First-principles data

TaIrSi [P21/m]
functional: HSE12s
density of states within about 0.4 eV of the Fermi level: 0.260 states/eV per atom

Ru3As2 [P-3m1]
functional: PBEsol
density of states within about 0.4 eV of the Fermi level: 0.718 states/eV per atom

Cu2C3S3 [P-1]
functional: HSE06
density of states within about 0.4 eV of the Fermi level: 0.131 states/eV per atom

TaFeGe(11-20) surface [P63mc], thickness t = 6.1 Å
functional: PET-OMat-S (machine-learned potential)
surface energy: 1.89 J/m2

CaBi2O4 [C2/m]
functional: r²SCAN
shear modulus (Hill average): 29.68 GPa
Young's modulus (Hill average): 74.86 GPa
Poisson's ratio (Hill average): 0.261
longitudinal speed of sound in a polycrystal: 3.588 km/s
transverse speed of sound in a polycrystal: 2.040 km/s
elastic Debye temperature: 260.7 K

CsAcSSe [R3m]
functional: TASK
mean electron mass: 0.63 m_e

CaCrMoO6 [Cm]
functional: r2SCAN+SOC
density of states within about 0.4 eV of the Fermi level: 0.245 states/eV per atom
largest spin moment on one atom: 1.658 μB
largest orbital moment on one atom, in size: 0.012 μB

Au5AgSb [P4/mmm], neutral Au vacancy (10-fold site), 28-atom cell, from the pure elements
functional: HSE06
remark: doubtful: it includes the strain energy of another functional's geometry
defect formation energy: 0.38 eV